Computed values

intrinsic SF on (111) in a disordered face-centred cubic Cu$_{0.75}$Zn$_{0.25}$ alloy, no segregation
functional: r2SCAN
remark: this method missed its lab check
fault energy: -5.9 mJ/m²